Calculated properties

ordered In0.5Al0.5Sb in No. 156, (0001) in-plane biaxial strain of +2.4% / PBE / lattice constant a: 4.640 Å / lattice constant c: 7.389 Å / density: 4.644 g/cm³ / mean distance to the nearest neighbour: 2.769 Å / shortest distance from Al to its first shell of neighbours: 2.710 Å / longest distance from Al to its first shell of neighbours: 2.795 Å
In3AlP4 in R3m, -1% biaxial strain in the (0001) plane / PBEsol / volume: 23.8 Å³ per atom